At the r²SCAN+rVV10 level, the band of the Hf-O stretch of OH bonded to Hf and Zr (mixed with the skeletal bend at Zr bonded to three Cl and two O; one mode per cell) at the reacting site after the step Hf-O-H* + ZrCl4 → Hf-O-ZrCl3* + HCl (earlier: HfCl4 binds at O-H and loses Cl as HCl, then H2O replaces the grafted group's Cl with OH, releasing HCl (three times)) on low-cristobalite SiO$_2$(101) (single-silanol coverage: 4.9 nm⁻²) (computational cell 1.6 nm² in area) (remark: not checked against measurements; the product may have lower forms) shows an integrated IR absorption intensity per cell, polarised along the surface normal of 1.3 km/mol. At the PBEsol level, the band of the skeletal bend at C bonded to Mo and O (mixed with the skeletal bend at Mo bonded to five C and four Cu; the 2nd highest in wavenumber of 3 such; 4 modes per cell) at the reacting site after the step Mo(CO)6 → Mo(CO)5* + CO* on clean Cu(111) (computational cell 0.9 nm² in area) (remark: not checked against measurements; the product may have lower forms) shows an integrated IR absorption intensity per cell, polarised along the surface normal of 3.2 km/mol. At the r²SCAN+rVV10 level, the band of the bend of NH bonded to Al and Hf (mixed with the antisymmetric Hf-N stretch of NH2 bonded to Hf; the lower in wavenumber of 2 such; one mode per cell) at the reacting site after the step N-H* + N-Hf(NH2)3* → (N)2Hf(NH2)2* + NH3 (earlier: HfCl4 binds at N-H and loses Cl as HCl, then NH3 replaces the grafted group's Cl with NH2, releasing HCl (three times)) on AlN(10-10), with one NH2 on each top Al and one H on each top N (0.9 nm² cell) (remark: not checked against measurements; the product may have lower forms) shows an integrated IR absorption intensity per cell, polarised along the surface normal of 0.3 km/mol. According to PBEsol, the band of the rock of CH3 bonded to Si (2 modes per cell) at the reacting site after the step SiH3CH3(g) → SiH3* + CH3* (at the two atoms of one dimer (bare Si and bare Ge)) on otherwise H-covered Si(001)-2×1 (2.4 nm² cell) (remark: not checked against measurements; the product may have lower forms) has an integrated IR absorption intensity per cell, polarised along the surface normal of 0.3 km/mol. At the rev-vdW-DF2 level, the band of the bend of GeH bonded to three Ge (10 modes per cell) at the reacting site before the step Ge-H* + MoO2Cl2 → Ge-MoO2Cl* + HCl on H–Ge(111) (one Ge–H bond per surface Ge) (computational cell 1.2 nm² in area) (remark: not checked against measurements) shows an integrated IR absorption intensity per cell, polarised along the surface normal of 0.0 km/mol. At the PBEsol level, the band of the symmetric C-H stretch of CH2 bonded to C and Zn (one mode per cell) at the reacting site after the step O-H* + ZnEt2 → O-ZnEt* + C2H6 on OH-terminated amorphous InGaZnO$_4$ (6.9 OH nm⁻²) (computational cell 1.2 nm² in area) (remark: not checked against measurements; one small patch, and a learned potential made the glass; the product may have lower forms; rough, from few k-points) shows an in-plane IR intensity per cell (x + y) of 6.3 km/mol. According to r²SCAN+rVV10, the band of the S-H stretch of weakly hydrogen-bonded SH2 bonded to Zn (the higher in wavenumber of 2 such; one mode per cell) at the reacting site before the step S-H* + MoO2Cl2 → S-MoO2Cl* + HCl on zinc-blende ZnS(110) with 1 ML of H$_2$S (one per surface Zn), one-third dissociated into SH and H (computational cell 1.2 nm² in area) (remark: not checked against measurements) has an integrated IR absorption intensity per cell, polarised along the surface normal of 23 km/mol. According to r²SCAN+rVV10, the band of the rock of NH2 bonded to Hf and Si (mixed with the Si-N stretch of NH2 bonded to Hf and Si; one mode per cell) at the reacting site before the step N-HfCl(NH2)2* + NH3 → N-Hf(NH2)3* + HCl (earlier: HfCl4 binds at N-H and loses Cl as HCl, then NH3 replaces the grafted group's Cl with NH2, releasing HCl (twice)) on β-Si$_3$N$_4$(0001) with 6.0 NH$_2$/nm² and 6.0 NH/nm² (computational cell 1.5 nm² in area) (remark: not checked against measurements; less sure, as it couples to atoms that were held) has an integrated IR absorption intensity per cell, polarised along the surface normal of 9.2 km/mol. At the rev-vdW-DF2 level, the band of the O-H stretch of OH bonded to two Ir (one mode per cell) at the reacting site before the step OH* → O* + H* (earlier: OH is adsorbed alone) on clean Ir(111) (computational cell 1.0 nm² in area) (remark: not checked against measurements) shows an integrated IR absorption intensity per cell, polarised along the surface normal of 5.6 km/mol. At the PBEsol level, the band of the O-H stretch of hydrogen-bonded OH bonded to two Al (the lower in wavenumber of 2 such; one mode per cell) at the reacting site after the step O-SiMe3* + AlMe3 → O-AlMe2* + SiMe4 (earlier: SiMe3(NMe2) binds at O-H and loses NMe2 as HNMe2) on hydroxylated α-Al$_2$O$_3$(0001) surface with 15.3 bridging OH groups per nm² (computational cell 1.4 nm² in area) (remark: not checked against measurements; the product may have lower forms; rough, from few k-points) shows an in-plane IR intensity per cell (x + y) of 130 km/mol. At the PBEsol level, the band of the O-H stretch of hydrogen-bonded OH bonded to Si (3 modes per cell) at the reacting site before the step O-H* + SiMe3(NMe2) → O-SiMe3* + HNMe2 on 4H-SiC(0001), with one OH on each top Si atom (1.0 nm² cell) (remark: not checked against measurements; an idealized termination) shows an integrated IR absorption intensity per cell, polarised along the surface normal of 27 km/mol. According to PBEsol, the band of the bend of OH bonded to two Zr (the highest in wavenumber of 4 such; 3 modes per cell) at the reacting site before the step O-H* + SiMe3(NMe2) → O-SiMe3* + HNMe2 on ZrO$_2$(001) (monoclinic, hydroxylated, 7.5 bridging OH/nm²) (computational cell 1.1 nm² in area) (remark: not checked against measurements) has an integrated IR absorption intensity per cell, polarised along the surface normal of 3.6 km/mol.